Calculated properties

Sr$_4$Ag$_9$In$_{13}$ in P$\bar{6}$m2, #187
functional: r²SCAN
density of states at the Fermi level: 0.42 per eV per atom